Relaxed structures from a DFT study of interstitial H in amorphous In-Sn oxide (In:Sn = 1:1)

They can include metastable forms and reference structures, such as a clean host or a free molecule. Learned potentials proposed many of the starting structures, and made any amorphous part.

A periodic cell (HIn28O98Sn28, charge +1), relaxed in r2SCAN:
155
Lattice="12.5874 0 0 0 12.5874 0 0 0 12.5874" pbc="T T T"
O 7.766 7.193 0.08
O 5.862 9.364 0.147
O 8.033 4.306 0.181
O 1.811 7.649 0.169
In 9.442 5.886 0.408
O 3.233 10.161 0.534
O 2.297 4.433 0.621
O 10.995 7.386 0.597
O 12.229 10.032 0.609
O 6.727 1.468 0.829
O 9.538 9.697 0.779
O 10.454 12.238 0.763
In 8.292 12.566 0.859
O 0.385 0.275 0.98
O 9.673 2.075 1.121
O 0.082 2.82 1.272
O 4.137 6.922 1.263
In 7.736 8.919 1.289
In 6.355 3.576 1.412
Sn 5.109 10.782 1.446
In 1.463 9.41 1.477
O 0.293 5.473 1.627
Sn 2.244 6.301 1.597
In 2.337 12.56 1.605
Sn 11.413 1.151 1.873
O 7.109 10.954 1.907
In 10.748 10.466 2.299
Sn 1.634 3.471 2.403
O 9.755 5.954 2.541
In 11.644 6.893 2.541
O 4.23 12.182 2.532
O 2.609 1.792 2.553
O 6.071 5.396 2.686
O 1.47 7.819 2.846
O 1.668 11.002 2.823
O 8.624 0.411 2.918
O 7.993 3.826 2.874
In 5.243 7.46 2.937
O 4.452 9.412 2.877
O 7.324 7.761 2.977
O 2.62 5.109 3.217
O 11.545 12.151 3.219
O 5.136 3.019 3.272
Sn 9.024 2.287 3.41
Sn 7.998 5.869 3.417
O 10.995 2.223 3.551
O 11.616 8.769 3.652
O 9.209 9.988 3.733
H 6.544 1.445 3.842
In 4.165 1.265 3.891
In 7.699 11.463 4.058
O 6.184 0.701 4.345
O 0.953 3.419 4.274
O 0.035 6.198 4.486
In 3.793 10.64 4.545
Sn 5.401 4.506 4.601
In 0.423 11.554 4.555
O 4.663 6.496 4.68
Sn 0.806 8.171 4.816
O 5.998 10.608 4.835
Sn 1.773 5.089 5.146
O 3.064 12.563 5.113
O 8.294 2.333 5.235
O 7.202 5.417 5.159
O 1.592 9.932 5.214
Sn 10.105 9.107 5.33
In 12.01 2.594 5.45
O 9.401 7.107 5.396
O 10.538 4.071 5.612
O 0.374 0.757 5.667
O 3.526 4.201 5.676
O 11.17 10.851 5.744
O 2.246 7.014 5.785
O 8.467 12.302 5.922
In 11.124 5.952 6.057
O 5.838 3.154 6.163
O 11.845 8.045 6.2
In 6.872 1.163 6.348
Sn 4.269 7.441 6.413
O 4.027 9.544 6.412
O 0.618 4.375 6.697
O 6.192 8.013 6.656
O 8.631 9.598 6.661
In 7.766 6.674 6.84
In 6.345 10.143 6.803
In 2.007 0.787 6.897
In 9.142 3.213 6.871
Sn 10.207 12.171 6.918
O 10.626 1.636 7.123
O 5.718 12.239 7.239
O 3.815 1.732 7.45
Sn 4.405 3.668 7.494
O 5.043 5.707 7.519
O 8.086 4.753 7.721
O 7.853 1.993 8.223
O 10.866 6.16 8.184
O 3.713 7.793 8.334
In 12.208 7.767 8.288
O 0.988 9.422 8.304
In 3.021 9.794 8.308
O 2.688 11.95 8.251
O 11.842 12.166 8.276
O 10.793 9.433 8.376
O 1.092 1.996 8.54
O 9.127 11.784 8.631
Sn 4.504 0.245 8.709
Sn 1.037 4.227 8.697
O 8.243 7.614 8.671
Sn 8.835 9.599 8.717
O 3.004 4.267 8.826
O 1.096 6.322 8.834
O 6.918 10.177 8.878
In 11.558 1.548 9.144
O 11.747 3.701 9.199
O 5.379 3.486 9.272
Sn 12.236 10.501 9.33
Sn 7.314 3.837 9.365
Sn 4.946 6.58 9.354
Sn 8.196 0.582 9.796
O 4.346 10.94 9.82
O 6.156 0.318 9.911
Sn 10.79 5.266 10.021
O 9.154 4.065 10.118
O 6.668 5.664 10.09
O 3.891 1.476 10.317
O 9.856 1.455 10.532
O 5.791 8.06 10.489
O 12.183 8.481 10.468
In 1.78 1.36 10.572
Sn 7.78 7.314 10.637
In 1.413 7.308 10.709
O 2.878 8.949 10.661
O 1.004 11.159 10.745
O 8.793 9.144 10.768
In 6.334 10.635 10.836
O 7.384 2.313 10.911
O 1.515 3.465 10.907
In 3.668 3.955 10.923
O 3.698 6.122 10.88
O 10.924 10.785 10.884
O 12.387 0.986 10.999
O 9.737 6.67 10.956
O 12.565 5.734 11.093
Sn 2.955 10.93 11.288
O 7.943 11.962 11.455
Sn 5.598 1.311 11.71
Sn 10.673 8.887 11.85
Sn 9.198 2.917 11.884
O 2.601 0.127 12.124
O 10.802 4.219 12.092
In 4.253 8.008 12.081
Sn 12.072 11.88 12.092
O 5.175 11.914 12.264
O 4.918 3.129 12.359
Sn 0.262 4.291 12.435

A periodic cell (HIn28O98Sn28, charge +1), relaxed in HSE06:
155
Lattice="12.5874 0 0 0 12.5874 0 0 0 12.5874" pbc="T T T"
O 7.76 7.196 0.043
O 5.826 9.369 0.13
O 8.034 4.288 0.17
O 1.717 7.655 0.219
In 9.426 5.88 0.379
O 10.92 7.416 0.612
O 12.201 10.045 0.636
O 3.189 10.231 0.576
O 2.245 4.453 0.682
O 6.74 1.457 0.791
O 9.505 9.732 0.797
O 10.451 12.256 0.753
In 8.281 12.531 0.846
O 0.374 0.316 0.961
O 9.672 2.082 1.122
In 7.707 8.913 1.246
O 0.065 2.848 1.311
O 4.074 6.961 1.275
In 6.335 3.543 1.383
Sn 5.09 10.785 1.435
In 1.445 9.426 1.503
O 0.239 5.516 1.641
Sn 2.186 6.322 1.631
In 2.329 12.567 1.575
Sn 11.399 1.154 1.866
O 7.085 10.936 1.897
In 10.724 10.47 2.318
Sn 1.625 3.471 2.433
O 9.699 5.941 2.522
O 4.227 12.208 2.487
O 2.584 1.79 2.555
O 6.019 5.373 2.641
In 11.575 6.895 2.556
O 7.945 3.785 2.846
O 1.623 11.045 2.803
O 8.599 0.394 2.896
In 5.203 7.471 2.931
O 7.279 7.732 2.908
O 1.499 7.853 2.881
O 4.473 9.445 2.899
O 2.578 5.125 3.235
O 11.537 12.153 3.206
O 5.118 3.018 3.273
Sn 7.919 5.83 3.321
Sn 8.998 2.264 3.375
O 10.959 2.205 3.547
O 11.603 8.749 3.662
O 9.221 9.99 3.774
In 4.164 1.254 3.855
H 6.528 1.472 3.872
In 7.709 11.456 4.061
O 0.945 3.433 4.301
O 6.176 0.716 4.353
O 0.034 6.211 4.506
In 0.417 11.56 4.543
Sn 5.392 4.503 4.592
In 3.834 10.651 4.573
O 4.681 6.5 4.678
Sn 0.812 8.171 4.822
O 6.025 10.627 4.871
O 7.203 5.437 5.1
O 3.11 12.564 5.11
O 8.297 2.335 5.207
Sn 1.773 5.104 5.164
O 1.575 9.941 5.193
In 11.998 2.564 5.419
Sn 10.128 9.116 5.365
O 9.453 7.144 5.487
O 0.416 0.765 5.647
O 10.591 4.065 5.669
O 3.532 4.218 5.671
O 2.267 7.023 5.78
O 11.166 10.866 5.753
O 8.476 12.325 5.912
O 5.842 3.172 6.149
In 11.152 5.957 6.091
O 11.889 8.059 6.227
In 6.875 1.158 6.341
Sn 4.287 7.44 6.413
O 4.032 9.527 6.395
O 6.212 8.006 6.65
O 0.655 4.435 6.731
O 8.659 9.652 6.687
In 9.151 3.19 6.843
In 7.785 6.665 6.817
In 6.387 10.135 6.819
In 2.033 0.801 6.886
Sn 10.189 12.159 6.933
O 10.63 1.61 7.119
O 5.743 12.237 7.261
O 3.834 1.735 7.447
Sn 4.412 3.671 7.476
O 5.023 5.714 7.513
O 8.102 4.737 7.682
O 7.861 1.987 8.21
O 10.928 6.145 8.215
O 2.718 11.944 8.203
O 3.764 7.825 8.334
In 12.231 7.77 8.312
In 3.026 9.803 8.27
O 11.821 12.151 8.289
O 1.007 9.422 8.372
O 10.809 9.432 8.39
O 1.113 1.993 8.543
O 8.264 7.621 8.649
O 9.114 11.784 8.636
Sn 4.505 0.243 8.702
Sn 1.055 4.256 8.712
Sn 8.855 9.594 8.733
O 3.015 4.244 8.815
O 1.121 6.343 8.909
O 6.935 10.156 8.899
In 11.58 1.542 9.132
O 5.403 3.499 9.239
O 11.792 3.69 9.224
Sn 7.338 3.831 9.331
Sn 4.974 6.581 9.338
Sn 12.228 10.505 9.35
Sn 8.201 0.585 9.796
O 4.307 10.93 9.825
O 6.157 0.305 9.904
Sn 10.805 5.233 10.031
O 6.707 5.663 10.028
O 9.173 4.024 10.089
O 3.907 1.468 10.302
O 9.86 1.447 10.531
O 5.829 8.033 10.477
O 12.147 8.484 10.497
In 1.793 1.392 10.576
Sn 7.808 7.298 10.604
O 2.905 8.902 10.749
In 1.357 7.345 10.775
O 8.851 9.105 10.762
In 6.302 10.662 10.818
O 0.99 11.096 10.783
O 7.387 2.305 10.886
O 1.553 3.479 10.939
In 3.716 3.936 10.869
O 3.794 6.079 10.881
O 9.712 6.594 10.942
O 10.929 10.799 10.901
O 12.412 0.947 10.96
O 12.552 5.722 11.122
Sn 2.936 10.899 11.301
O 7.931 11.956 11.442
Sn 5.607 1.296 11.69
Sn 9.197 2.907 11.873
Sn 10.671 8.932 11.886
O 2.585 0.118 12.09
O 10.804 4.193 12.086
In 4.311 7.945 12.059
Sn 12.075 11.888 12.1
O 4.915 3.102 12.338
O 5.176 11.917 12.254
Sn 0.259 4.301 12.467

A periodic cell (HIn28O98Sn28, charge +1), relaxed in r2SCAN:
155
Lattice="12.5874 0 0 0 12.5874 0 0 0 12.5874" pbc="T T T"
O 7.761 7.19 0.069
O 8.027 4.3 0.158
O 1.813 7.64 0.209
O 5.844 9.313 0.165
In 9.43 5.875 0.403
O 10.908 7.429 0.638
O 3.228 10.145 0.566
O 2.244 4.382 0.709
O 12.248 10.051 0.651
O 6.643 1.375 0.821
O 9.507 9.742 0.784
O 10.487 12.176 0.773
In 8.311 12.541 0.771
O 9.566 1.922 0.901
O 0.329 0.396 1.069
O 4.106 6.889 1.295
In 7.734 8.9 1.293
O 12.553 2.897 1.43
In 6.344 3.522 1.369
Sn 5.101 10.748 1.437
In 1.474 9.406 1.503
O 0.249 5.571 1.616
In 2.293 0.023 1.687
Sn 2.21 6.282 1.652
Sn 11.216 1.178 1.928
O 7.091 10.929 1.877
In 10.711 10.523 2.316
Sn 1.634 3.392 2.489
O 4.26 12.179 2.492
O 6.059 5.387 2.6
O 9.75 5.846 2.562
In 11.582 6.92 2.571
O 2.664 1.771 2.687
O 8.852 0.202 2.802
O 7.931 3.649 2.863
In 5.258 7.462 2.923
O 1.541 7.842 2.892
O 4.472 9.409 2.907
O 1.686 11.002 2.858
O 7.348 7.711 2.964
O 5.032 3.121 3.186
O 2.543 5.074 3.273
Sn 7.935 5.75 3.304
O 11.537 12.19 3.276
O 10.591 2.207 3.585
Sn 8.477 1.942 3.653
O 11.647 8.79 3.677
O 9.213 9.941 3.748
In 4.522 1.222 3.805
In 7.703 11.441 4.009
O 6.63 0.917 4.173
O 0.83 3.405 4.345
O 0.024 6.23 4.482
In 3.791 10.67 4.543
Sn 5.353 4.517 4.572
In 0.393 11.474 4.554
O 4.652 6.484 4.655
H 10.044 4.111 4.799
Sn 0.852 8.185 4.829
O 5.994 10.702 4.834
O 3.323 0.069 5.104
O 7.199 5.421 5.097
Sn 1.714 5.095 5.182
In 11.872 2.335 5.25
Sn 10.134 9.091 5.346
O 1.643 9.947 5.251
O 8.34 2.574 5.48
O 9.505 7.104 5.52
O 0.454 0.681 5.621
O 10.58 4.111 5.608
O 3.459 4.235 5.717
O 2.268 7.026 5.793
O 11.203 10.818 5.759
O 8.609 12.464 5.775
O 5.761 3.172 6.104
In 11.274 6.007 6.171
O 11.934 8.091 6.249
In 6.887 1.231 6.304
Sn 4.288 7.45 6.397
O 4.067 9.558 6.406
O 6.226 8.017 6.568
O 8.663 9.704 6.646
In 2.118 0.84 6.786
O 0.512 4.615 6.756
In 7.776 6.647 6.803
In 6.332 10.152 6.78
Sn 10.21 12.13 6.912
O 10.722 1.653 7.07
In 9.271 3.198 7.152
O 5.803 12.287 7.23
O 3.846 1.772 7.488
Sn 4.391 3.711 7.49
O 5.071 5.734 7.524
O 8.078 4.749 7.736
O 2.724 11.964 8.134
O 10.869 6.194 8.245
O 7.829 1.997 8.254
O 3.734 7.822 8.32
In 3.022 9.82 8.294
O 11.821 12.171 8.277
In 12.221 7.812 8.352
O 0.995 9.459 8.36
O 10.8 9.461 8.412
O 1.117 2.039 8.514
O 8.226 7.62 8.646
O 9.089 11.78 8.585
Sn 4.518 0.237 8.672
Sn 1.024 4.264 8.716
Sn 8.83 9.597 8.701
O 2.992 4.314 8.823
O 6.905 10.165 8.846
O 1.097 6.365 8.906
In 11.618 1.54 9.138
O 11.716 3.713 9.156
O 5.347 3.503 9.278
Sn 7.276 3.85 9.397
Sn 4.945 6.617 9.361
Sn 12.245 10.541 9.376
Sn 8.175 0.566 9.773
O 4.317 10.939 9.774
O 6.14 0.311 9.903
O 9.157 4.062 10.069
Sn 10.814 5.27 10.066
O 6.655 5.68 10.102
O 3.876 1.421 10.312
O 9.854 1.46 10.415
O 5.806 8.092 10.488
O 12.176 8.512 10.522
In 1.791 1.38 10.59
Sn 7.792 7.32 10.627
O 2.892 8.965 10.707
In 1.401 7.337 10.768
O 8.806 9.15 10.754
In 6.306 10.567 10.803
O 1.045 11.213 10.756
O 7.368 2.304 10.913
O 1.513 3.488 10.93
In 3.667 3.975 10.907
O 3.718 6.133 10.895
O 10.961 10.842 10.931
O 12.402 1.019 11.02
O 9.724 6.654 10.961
O 12.568 5.729 11.144
Sn 3.007 10.967 11.332
O 7.922 11.913 11.402
Sn 5.555 1.27 11.691
Sn 9.193 2.91 11.816
Sn 10.667 8.949 11.884
O 10.797 4.209 12.079
In 4.229 7.99 12.116
O 2.567 0.148 12.198
O 5.106 11.833 12.195
Sn 12.137 11.926 12.157
O 4.9 3.106 12.326
Sn 0.244 4.293 12.514

A periodic cell (HIn28O98Sn28, charge +1), relaxed in HSE06:
155
Lattice="12.5874 0 0 0 12.5874 0 0 0 12.5874" pbc="T T T"
O 7.755 7.196 0.038
O 5.82 9.328 0.147
O 8.033 4.285 0.153
O 1.747 7.641 0.248
In 9.411 5.876 0.381
O 10.876 7.431 0.631
O 3.204 10.191 0.592
O 12.231 10.052 0.672
O 6.649 1.383 0.793
O 2.203 4.406 0.755
O 9.494 9.73 0.804
O 10.48 12.166 0.778
In 8.305 12.543 0.762
O 9.574 1.903 0.866
O 0.31 0.417 1.054
O 4.06 6.925 1.307
In 7.707 8.899 1.257
O 12.546 2.91 1.45
In 6.339 3.51 1.354
Sn 5.088 10.759 1.425
In 1.467 9.418 1.519
O 0.21 5.593 1.637
In 2.285 0.036 1.663
Sn 2.17 6.298 1.677
Sn 11.2 1.17 1.918
O 7.076 10.924 1.867
In 10.692 10.526 2.322
Sn 1.616 3.399 2.512
O 9.703 5.866 2.543
O 4.258 12.207 2.452
O 6.033 5.374 2.577
In 11.535 6.926 2.572
O 2.649 1.782 2.669
O 8.822 0.212 2.793
O 7.914 3.636 2.848
O 1.649 11.038 2.832
In 5.23 7.469 2.923
O 7.31 7.697 2.911
O 1.55 7.864 2.912
O 4.496 9.439 2.92
O 5.034 3.122 3.198
O 2.506 5.085 3.287
Sn 7.893 5.743 3.261
O 11.53 12.188 3.266
Sn 8.459 1.942 3.647
O 10.577 2.188 3.575
O 11.63 8.764 3.689
In 4.52 1.223 3.775
O 9.225 9.953 3.778
In 7.709 11.44 4.008
O 6.622 0.92 4.178
O 0.823 3.409 4.37
O 0.023 6.235 4.501
In 0.39 11.478 4.541
Sn 5.351 4.517 4.575
In 3.836 10.677 4.564
O 4.67 6.487 4.658
H 10.065 4.11 4.823
Sn 0.851 8.179 4.833
O 6.024 10.707 4.868
O 3.358 0.068 5.09
O 7.198 5.436 5.066
In 11.864 2.304 5.226
Sn 1.713 5.104 5.197
O 1.628 9.947 5.219
Sn 10.149 9.099 5.365
O 8.335 2.563 5.468
O 0.486 0.685 5.602
O 10.602 4.104 5.626
O 9.532 7.127 5.565
O 3.461 4.247 5.716
O 2.283 7.031 5.785
O 11.198 10.83 5.765
O 8.607 12.463 5.782
O 5.761 3.187 6.104
In 11.287 6.012 6.19
In 6.881 1.218 6.297
O 11.957 8.094 6.267
Sn 4.297 7.447 6.4
O 4.071 9.543 6.39
O 6.235 8.007 6.582
O 8.687 9.72 6.668
In 2.139 0.841 6.771
O 0.542 4.667 6.787
In 7.794 6.646 6.794
In 6.366 10.139 6.797
Sn 10.195 12.119 6.923
O 10.726 1.637 7.056
In 9.268 3.172 7.131
O 5.809 12.286 7.248
O 3.851 1.774 7.485
Sn 4.389 3.712 7.482
O 5.04 5.739 7.526
O 8.103 4.741 7.713
O 2.75 11.96 8.095
O 7.835 1.992 8.244
O 10.919 6.185 8.265
O 3.77 7.851 8.32
In 3.022 9.829 8.257
O 11.8 12.16 8.287
In 12.242 7.814 8.367
O 1.008 9.463 8.407
O 10.814 9.46 8.423
O 1.127 2.039 8.524
O 8.245 7.629 8.634
O 9.081 11.78 8.591
Sn 4.516 0.239 8.671
Sn 1.036 4.286 8.733
Sn 8.848 9.594 8.716
O 2.995 4.291 8.822
O 6.921 10.152 8.863
O 1.117 6.38 8.964
In 11.638 1.536 9.129
O 11.752 3.709 9.183
O 5.367 3.515 9.252
Sn 7.294 3.85 9.371
Sn 4.964 6.623 9.35
Sn 12.235 10.543 9.39
Sn 8.181 0.573 9.771
O 4.281 10.936 9.782
O 6.142 0.305 9.898
O 9.169 4.04 10.049
O 6.686 5.685 10.047
Sn 10.824 5.251 10.074
O 3.884 1.41 10.304
O 9.858 1.464 10.398
O 5.831 8.072 10.481
O 12.149 8.505 10.538
In 1.799 1.41 10.6
Sn 7.809 7.314 10.604
O 8.852 9.121 10.749
In 1.358 7.365 10.819
O 2.91 8.927 10.776
In 6.281 10.605 10.788
O 1.028 11.143 10.795
O 7.373 2.304 10.89
In 3.697 3.971 10.877
O 3.793 6.105 10.895
O 9.703 6.601 10.95
O 10.965 10.839 10.947
O 12.424 0.966 10.983
O 1.544 3.495 10.964
O 12.561 5.714 11.161
Sn 2.984 10.939 11.34
O 7.915 11.923 11.395
Sn 5.562 1.266 11.675
Sn 9.194 2.909 11.799
Sn 10.667 8.966 11.907
O 10.797 4.195 12.077
In 4.273 7.949 12.101
O 2.546 0.133 12.172
O 5.109 11.846 12.189
Sn 12.137 11.917 12.164
O 4.901 3.093 12.306
Sn 0.235 4.305 12.543

A periodic cell (HIn28O98Sn28, charge -1), relaxed in r2SCAN:
155
Lattice="12.5874 0 0 0 12.5874 0 0 0 12.5874" pbc="T T T"
O 7.735 7.165 0.101
O 8.041 4.26 0.217
O 5.819 9.283 0.163
O 1.866 7.67 0.261
In 9.416 5.862 0.428
O 3.146 10.303 0.614
O 2.301 4.409 0.727
O 10.885 7.444 0.669
O 9.497 9.764 0.741
O 12.276 10.037 0.699
In 8.352 12.526 0.744
O 6.695 1.374 0.823
O 10.52 12.182 0.753
O 9.585 1.917 0.938
O 0.386 0.306 1.097
O 4.175 6.814 1.296
In 7.751 8.889 1.303
O 0.06 2.855 1.383
In 6.393 3.542 1.438
Sn 5.082 10.725 1.404
O 0.3 5.549 1.635
In 1.494 9.427 1.587
Sn 2.255 6.297 1.68
In 2.354 12.569 1.667
O 7.078 10.918 1.809
Sn 11.299 1.151 1.902
In 10.703 10.486 2.3
Sn 1.711 3.401 2.467
O 9.77 5.822 2.525
O 4.315 12.194 2.468
O 2.716 1.763 2.627
In 11.6 6.856 2.565
O 6.199 5.425 2.706
O 8.837 0.142 2.815
O 4.407 9.359 2.814
In 5.311 7.462 2.925
O 1.579 7.85 2.945
O 7.916 3.667 3.049
O 7.397 7.75 3.02
O 1.773 11.022 2.987
O 5.019 3.158 3.164
O 11.538 12.13 3.25
O 2.617 5.09 3.281
O 10.67 2.171 3.507
Sn 8.096 5.839 3.528
Sn 8.588 1.938 3.588
O 11.614 8.713 3.644
O 9.151 9.919 3.677
In 4.521 1.237 3.801
In 7.552 11.415 3.901
O 6.62 0.953 4.145
O 0.913 3.428 4.315
O 0.065 6.202 4.476
In 3.661 10.688 4.46
Sn 5.404 4.541 4.553
O 4.673 6.509 4.66
O 5.817 10.679 4.713
In 0.308 11.538 4.652
Sn 0.795 8.164 4.86
O 3.254 0.119 5.082
In 11.822 2.605 5.233
Sn 1.771 5.105 5.178
O 7.209 5.393 5.228
Sn 10.074 8.974 5.227
O 9.408 6.981 5.261
O 1.48 9.949 5.328
O 10.41 4.2 5.413
O 0.348 0.829 5.619
O 8.691 1.91 5.556
O 3.535 4.235 5.695
O 11.112 10.654 5.716
O 2.258 7.029 5.816
O 8.048 11.816 5.969
O 5.88 3.159 6.093
In 11.238 5.891 6.128
O 11.834 7.966 6.245
In 6.844 1.109 6.289
O 3.943 9.564 6.308
Sn 4.272 7.51 6.378
O 6.185 8.123 6.524
O 0.564 4.569 6.747
O 8.67 9.289 6.661
In 6.432 10.276 6.66
Sn 10.002 12.041 6.716
In 2.048 0.92 6.77
In 9.041 3.469 6.805
In 7.768 6.818 6.805
H 10.506 1.477 6.986
O 5.64 12.274 7.207
O 10.879 2.343 7.302
O 3.826 1.82 7.457
Sn 4.458 3.727 7.467
O 5.077 5.78 7.505
O 7.994 4.877 7.772
O 2.649 12.031 8.125
O 7.855 2.041 8.204
O 10.875 6.141 8.247
In 2.985 9.891 8.178
O 3.751 7.891 8.316
O 11.864 12.255 8.311
In 12.192 7.797 8.351
O 0.982 9.445 8.388
O 10.798 9.446 8.45
O 1.161 2.081 8.563
O 9.082 11.692 8.604
Sn 4.455 0.285 8.678
Sn 1.078 4.279 8.725
O 8.214 7.584 8.709
Sn 8.818 9.563 8.716
O 3.051 4.356 8.801
O 6.884 10.139 8.779
O 1.093 6.373 8.94
In 11.636 1.579 9.209
O 5.391 3.493 9.253
Sn 4.942 6.643 9.338
Sn 12.222 10.603 9.33
O 11.876 3.741 9.435
Sn 7.322 3.847 9.394
Sn 8.199 0.572 9.716
O 4.269 10.962 9.728
O 6.142 0.32 9.857
O 9.174 4.103 10.126
Sn 10.846 5.297 10.109
O 6.627 5.657 10.148
O 3.905 1.483 10.316
O 9.858 1.452 10.447
O 5.817 8.097 10.481
O 12.165 8.474 10.53
In 1.806 1.424 10.615
Sn 7.769 7.295 10.664
In 6.297 10.59 10.728
In 1.402 7.378 10.802
O 2.936 8.951 10.784
O 8.768 9.139 10.772
O 1.039 11.159 10.776
O 7.395 2.301 10.899
In 3.754 3.967 10.883
O 3.743 6.132 10.885
O 10.974 10.81 10.945
O 1.612 3.522 10.97
O 9.734 6.681 10.997
O 12.425 1.027 11.091
O 12.582 5.795 11.236
Sn 2.998 10.963 11.314
O 7.908 11.942 11.374
Sn 5.612 1.275 11.686
Sn 9.217 2.904 11.837
Sn 10.653 8.911 11.86
O 10.81 4.223 12.14
In 4.267 7.927 12.123
O 2.592 0.174 12.159
O 5.123 11.819 12.157
Sn 12.175 11.879 12.157
O 4.965 3.114 12.338
Sn 0.293 4.295 12.508

A periodic cell (HIn28O98Sn28, charge -1), relaxed in HSE06:
155
Lattice="12.5874 0 0 0 12.5874 0 0 0 12.5874" pbc="T T T"
O 7.732 7.168 0.042
O 8.036 4.248 0.199
O 5.799 9.281 0.165
O 1.744 7.673 0.316
In 9.398 5.859 0.393
O 3.119 10.342 0.643
O 10.842 7.439 0.666
O 12.25 10.041 0.742
In 8.347 12.532 0.73
O 6.683 1.366 0.784
O 2.249 4.436 0.775
O 9.48 9.754 0.764
O 10.509 12.172 0.764
O 9.586 1.898 0.898
O 0.368 0.318 1.109
O 4.099 6.863 1.302
In 7.719 8.878 1.251
O 0.046 2.864 1.41
In 6.355 3.504 1.394
Sn 5.066 10.73 1.393
In 1.48 9.442 1.61
O 0.245 5.561 1.67
Sn 2.191 6.32 1.711
In 2.345 12.578 1.656
O 7.059 10.908 1.796
Sn 11.271 1.141 1.901
In 10.666 10.487 2.325
O 4.317 12.22 2.428
Sn 1.69 3.41 2.494
O 9.701 5.842 2.514
O 2.691 1.774 2.616
O 6.108 5.39 2.63
In 11.538 6.858 2.577
O 8.795 0.157 2.799
O 4.421 9.393 2.826
In 5.257 7.476 2.911
O 7.341 7.705 2.934
O 7.885 3.636 2.969
O 1.591 7.88 2.978
O 1.765 11.049 2.989
O 4.998 3.151 3.169
O 11.521 12.129 3.246
O 2.581 5.106 3.296
Sn 7.972 5.768 3.383
O 10.632 2.156 3.503
Sn 8.547 1.935 3.594
O 11.586 8.68 3.664
O 9.14 9.92 3.713
In 4.503 1.234 3.777
In 7.525 11.411 3.877
O 6.599 0.972 4.127
O 0.904 3.446 4.336
Sn 5.358 4.539 4.545
O 0.06 6.213 4.497
In 3.671 10.7 4.468
In 0.292 11.54 4.649
O 4.686 6.519 4.652
O 5.822 10.677 4.739
Sn 0.796 8.163 4.876
O 3.288 0.122 5.079
O 7.186 5.411 5.135
In 11.822 2.58 5.206
Sn 1.758 5.127 5.196
Sn 10.085 8.989 5.261
O 1.46 9.956 5.313
O 9.446 7.045 5.42
O 8.622 1.989 5.54
O 10.474 4.187 5.488
O 0.395 0.838 5.584
O 3.526 4.262 5.697
O 11.121 10.653 5.694
O 2.281 7.038 5.807
O 8.004 11.887 5.916
O 5.842 3.178 6.078
In 11.243 5.918 6.159
In 6.814 1.142 6.266
O 11.895 7.971 6.288
O 3.919 9.538 6.274
Sn 4.299 7.519 6.371
O 6.22 8.126 6.519
O 8.719 9.494 6.681
In 6.505 10.296 6.662
Sn 9.937 12.035 6.651
In 2.052 0.922 6.777
O 0.61 4.616 6.787
In 7.755 6.756 6.787
In 9.149 3.402 6.878
H 10.631 1.389 7.007
O 5.665 12.29 7.223
O 10.95 2.28 7.306
O 3.826 1.823 7.457
Sn 4.447 3.732 7.459
O 5.076 5.787 7.495
O 8.013 4.828 7.716
In 2.985 9.893 8.13
O 2.684 12.019 8.077
O 7.873 2.034 8.208
O 10.937 6.125 8.283
O 3.804 7.916 8.308
In 12.222 7.795 8.386
O 11.977 12.263 8.376
O 1.017 9.434 8.47
O 10.836 9.445 8.477
O 1.197 2.091 8.594
O 9.088 11.706 8.607
Sn 4.454 0.281 8.667
Sn 1.092 4.293 8.745
O 8.252 7.611 8.655
Sn 8.859 9.587 8.726
O 3.059 4.351 8.803
O 6.913 10.137 8.793
O 1.12 6.381 9.015
In 11.672 1.554 9.238
O 5.408 3.505 9.224
Sn 4.976 6.652 9.319
O 11.907 3.724 9.45
Sn 7.338 3.838 9.361
Sn 12.239 10.608 9.357
Sn 8.213 0.571 9.712
O 4.23 10.952 9.732
O 6.146 0.307 9.847
O 9.19 4.068 10.089
Sn 10.866 5.265 10.12
O 6.679 5.669 10.066
O 3.919 1.46 10.304
O 9.863 1.45 10.443
O 5.859 8.084 10.462
In 1.821 1.449 10.644
Sn 7.81 7.294 10.607
O 12.141 8.457 10.569
In 6.272 10.631 10.693
In 3.78 3.963 10.846
O 8.835 9.108 10.759
O 1.033 11.091 10.847
O 7.394 2.296 10.875
O 3.846 6.1 10.882
In 1.363 7.404 10.866
O 2.963 8.905 10.875
O 1.646 3.528 11.01
O 9.716 6.614 10.975
O 10.991 10.81 10.97
O 12.453 1.002 11.11
O 12.576 5.769 11.261
Sn 2.988 10.934 11.332
O 7.9 11.947 11.368
Sn 5.614 1.26 11.655
Sn 9.211 2.9 11.817
Sn 10.662 8.937 11.894
O 2.589 0.163 12.146
O 10.803 4.204 12.135
In 4.339 7.876 12.1
O 5.121 11.809 12.14
Sn 12.178 11.873 12.182
O 4.955 3.09 12.307
Sn 0.28 4.299 12.545
